First-principles data

Task: estimate the HSE06 with 10% exact exchange result for Ba5Rh6O18 (Im-3) (share: 10).
Answer: HSE06 bandgap (10% HF exchange) 0.00 eV